Simulation summary

CdHgSeTe (Pmm2), +3.6% shear strain between [001] and [010] by LDA => energy relative to the unstrained structure 2.507 meV atom⁻¹, tangential stress 0.736 GPa
WMoO6 (Imma), at 6 GPa by BLYP => theoretical lowest direct band-gap energy E<sub>dir</sub> 0.289 eV
ordered Hg<sub>0.5</sub>Zn<sub>0.5</sub>Se (No. 156), biaxial ε<sub>∥</sub> = -1.6%, (10-10) plane by HSE06 => theoretical E<sub>g</sub> 0.8 eV
τ-boride Ti<sub>3</sub>Co<sub>20</sub>B<sub>6</sub> by PBE => net magnetic moment μ 0.5 μB per atom [observed: Ti3Co20B6 (phase not stated): saturation moment per atom 0.469 μB (4.2 K, at 1.8 T)]
ordered Sn<sub>0.5</sub>Ge<sub>0.5</sub> (No. 119) by LDA => electronic DOS in a window of about ±0.2 eV centered on the Fermi energy 0.124 states/eV per atom
Si2GeO6 (C2), +0.75% biaxial strain in the (001) plane by SevenNet-0 (machine-learned potential) => energy relative to the unstrained structure 0.315 meV atom⁻¹, average in-plane normal stress (+ tensile, − compressive) 0.509 GPa
TiPt3 (Pm-3m), on the lattice of TiCo3 by r2SCAN => theoretical E<sub>g</sub> 0.0 eV
Pb<sub>2</sub>HfNbS<sub>6</sub> (No. 25) by PBE => mean atomic volume 25 Å³/atom
LaPt<sub>2</sub>Si<sub>2</sub> (No. 129), sheared by +2.4% between the [001] and [110] axes by PET-MAD-S 1.6 (machine-learned potential) => energy relative to the unstrained structure 2.052 meV atom⁻¹, tangential stress 1.480 GPa
Bi2GaSbTe6, sheet, on the lattice of Bi2InSbTe6 by PBE => average nearest-neighbor distance 2.873 Å, vertical distance between the top and bottom atoms 7.851 Å, mean distance d<sub>avg</sub> of the 6 nearest atoms from the Ga site 3.183 Å
ReSeTe (No. 187) by PBE+D3(BJ) => cell length a 3.402 Å, lattice constant c 12.95 Å, calculated density 10.05 g/cc, average nearest-neighbor distance 2.613 Å
Ti<sub>2</sub>NbVO<sub>8</sub> (No. 12), at p = 6 GPa by PBEsol => electronic DOS in a window of about ±0.4 eV centered on the Fermi energy 0.370 states/eV per atom, spin polarisation in the vicinity of the Fermi level 71.62 %, largest atomic spin magnetic moment 1.351 μ_B
Pb<sub>2</sub>FeNbO<sub>6</sub> (No. 25), ferromagnetic by PBE+U => net magnetic moment μ 0.5 μB per atom
rocksalt SiC (No. 225) by r2SCAN => electronic DOS in a window of about ±0.2 eV centered on the Fermi energy 0.099 states/eV per atom, energy relative to the P3m1 phase 833.9 meV atom⁻¹
Sn5Si3 (P1), -2.4% biaxial strain in the (001) plane by SevenNet-0 (machine-learned potential) => mean atomic volume 27 Å³/atom
Mg<sub>6</sub>Zn<sub>2</sub>PN (No. 123) by PET-OMat-S (machine-learned potential) => mean atomic volume 20 Å³/atom